Ba2CuAl2 (R-3m) by optB86b-vdW (remark: doubtful: it includes the strain energy of another functional's geometry) -> heat of formation -0.20 eV per atom